DFT results

compound; case; functional; remark; result
SnO2 (P42/mnm) with a substitutional hydrogen concentration of 1.1×10²¹ cm⁻³ (2.08% of the oxygen positions); periodic charge-neutral doping, pristine r2SCAN lattice constants, SOC not included; r2SCAN meta-GGA; "the same calculation in HSE06 missed its lab check; the Fermi level is uncertain"; "Fermi level position above the VBM 2.982 eV; increase in the optical gap ΔEg,opt 1.388 eV"
InAs (F-43m) with Se replacing 3.7% of the As atoms (6.6×10²⁰ cm⁻³); periodic doping, neutral charge state, lattice vectors held at pristine r2SCAN+rVV10 values, SOC off; r2SCAN meta-GGA; "the same calculation in HSE06 missed its lab check; the sampled k-points may miss some valleys"; "Fermi level position above the VBM 1.460 eV; increase in the optical gap ΔEg,opt 1.436 eV; electron conductivity effective mass 0.242 m₀; ħω_p 1.94 eV"
rhombohedral (R3m) InGaZnO4 in which 6.25% of the In is replaced by Si ([Si] = 7.7×10²⁰ cm⁻³); Ga and Zn ordered into separate layers, periodic impurities in the neutral charge state, lattice vectors from r2SCAN before doping, SOC off; r2SCAN meta-GGA; the same calculation in HSE06 missed its lab check; "Fermi level position above the VBM 2.662 eV; increase in the optical gap ΔEg,opt 0.922 eV; electron conductivity effective mass 0.396 m₀; ħω_p 1.63 eV"
4H-SiC (P63mc) with P on 0.781% of the C sites (3.8×10²⁰ cm⁻³); periodic array of neutral dopants, site beside 4 Si (quasi-cubic), at the undoped r2SCAN lattice, site symmetry 3m, no spin-orbit coupling; TASK on r2SCAN geometries; "the same calculation in HSE06 missed its lab check; another form is close in energy, and other methods may prefer it"; "Fermi level position above the VBM 3.140 eV; electron conductivity effective mass 0.396 m₀; ħω_p 1.15 eV"
Nb-substituted beta-Ga2O3 (C2/m, Ga-site fraction 2.5%, dopant concentration 9.5×10²⁰ cm⁻³); neutral dopant in a periodic supercell, site coordinated by 6 O, undoped r2SCAN lattice parameters, Cs site symmetry, without SOC; r2SCAN meta-GGA; "the same calculation in HSE06 missed its lab check; the band is ill-defined, so it's taken as rigid; dopant states pin the Fermi level, so the carrier count is an estimate"; "Fermi level position above the VBM 3.813 eV; increase in the optical gap ΔEg,opt 0.855 eV"
InAs (F-43m) with a substitutional selenium concentration of 1.1×10²¹ cm⁻³ (6.25% of the arsenic sublattice); periodic doping, neutral charge state, lattice vectors held at pristine r2SCAN+rVV10 values, SOC off; r2SCAN meta-GGA; "the same calculation in HSE06 missed its lab check; the sampled k-points may miss some valleys"; "Fermi level position above the VBM 1.555 eV; increase in the optical gap ΔEg,opt 1.547 eV; electron conductivity effective mass 0.256 m₀; ħω_p 2.44 eV"
Te-doped 3C-SiC (F-43m, 7.6×10²⁰ cm⁻³, 1.56% of Si sites substituted); periodic charge-neutral doping, pristine r2SCAN lattice constants, SOC not included; LAK on r2SCAN geometries; the same calculation in HSE06 missed its lab check; "Fermi level position above the VBM 2.593 eV; electron conductivity effective mass 0.387 m₀; ħω_p 2.32 eV"
Bi-doped Si (Fd-3m, 7.7×10²⁰ cm⁻³, 1.56 at.% substitutional Bi); periodic charge-neutral doping, pristine r2SCAN lattice constants, SOC not included; r2SCAN meta-GGA; the same calculation in HSE06 missed its lab check; "Fermi level position above the VBM 0.943 eV; electron conductivity effective mass 0.363 m₀; ħω_p 1.72 eV"